DFT results

isolated Zn atom adsorbed at the B-type ledge of Ru(0001) (triangular microfacet geometry) / RPBE / ΔE(terrace → step foot) -0.393 eV